Calculated properties

wurtzite CoO(0001) with 5.7 bridging OH per nm² (a model of cobalt's native oxide) versus amorphous SiO2 with 4.1 OH per nm², initial uptake of MoCl5 with no inhibitor, P_prec = 10 Pa by transition-state theory on HSE06-D3(BJ)//r2SCAN+rVV10 (no better than guessing on published processes) (remark: r2SCAN+rVV10 missed its lab check on sticking probabilities; first steps on ideal surfaces, not a film's selectivity; one patch of a glass that a learned potential made; the slab has a lower form; this approach missed its lab check on selectivity; uptake on SiO2 may be too low; uptake on oxidised Co may be too high) -> lg of the uptake rate on surface-oxidised Co relative to that on SiO₂, at 250 °C 0.3, lg of the uptake rate on surface-oxidised Co relative to that on SiO₂, at 400 °C 1.1, lg of the uptake rate on surface-oxidised Co relative to that on SiO₂, at 550 °C 1.6